Crystal & System & Theory & Remark & Thermodynamic charge-state transition energy (-1/-2) measured from the valence band top of amorphous Si$_3$N$_4$ [eV] \\
\hline
interstitial O atom in the vicinity of the SiO$_2$/Si$_3$N$_4$ interface & 1.9 Å from interface 1 in a-SiO$_2$, bonded to 2 Si for q = +2 and to 2 Si for q = -2 & r2SCAN meta-GGA & one site in one model; a metastable level in HSE06; includes a wider rearrangement of the stack; the same calculation in HSE06 missed its lab check & 0.55 \\